- Ni3Pt4Si [I4/mmm, no. 139]: r2SCAN + SOC orbital moments (spins along c, Pt) 0.050 μB, orbital moments (spins along c, Si) -0.005 μB, orbital moments (spins along [110], Pt) 0.049 μB, orbital moments (spins along [110], Si) -0.006 μB